DFT results

Na4Sb2Sr (space group No. 166), start: r²SCAN by G0W0@r2SCAN => smallest direct energy gap from single-shot GW with r²SCAN orbitals and eigenvalues 1.79 eV, energy of the minimum direct gap above Eg in r²SCAN-based G₀W₀ 0.02 eV
hydrogen fluoride (space group No. 36) by G0W0@r2SCAN => smallest direct energy gap from single-shot GW with r²SCAN orbitals and eigenvalues 14.10 eV, energy of the minimum direct gap above Eg in r²SCAN-based G₀W₀ 0.14 eV
O3RaSb (space group No. 225), start: r²SCAN by G0W0@r2SCAN => smallest direct energy gap from single-shot GW with r²SCAN orbitals and eigenvalues 3.02 eV, energy of the minimum direct gap above Eg in r²SCAN-based G₀W₀ 1.37 eV
As2HgO6 (space group No. 193), start: r²SCAN by G0W0@r2SCAN => smallest direct energy gap from single-shot GW with r²SCAN orbitals and eigenvalues 3.31 eV, energy of the minimum direct gap above Eg in r²SCAN-based G₀W₀ 0.00 eV
cesium metaarsenite (space group No. 40) by G0W0@r2SCAN => smallest direct energy gap from single-shot GW with r²SCAN orbitals and eigenvalues 6.24 eV, energy of the minimum direct gap above Eg in r²SCAN-based G₀W₀ 0.21 eV
sodium thioarsenate (space group No. 114) by G0W0@r2SCAN => smallest direct energy gap from single-shot GW with r²SCAN orbitals and eigenvalues 3.63 eV, energy of the minimum direct gap above Eg in r²SCAN-based G₀W₀ 0.00 eV
CsO2Sc (space group No. 160) by G0W0@r2SCAN => smallest direct energy gap from single-shot GW with r²SCAN orbitals and eigenvalues 5.22 eV, energy of the minimum direct gap above Eg in r²SCAN-based G₀W₀ 0.79 eV
anticotunnite cesium selenide by G0W0@r2SCAN => smallest direct energy gap from single-shot GW with r²SCAN orbitals and eigenvalues 3.78 eV, energy of the minimum direct gap above Eg in r²SCAN-based G₀W₀ 0.00 eV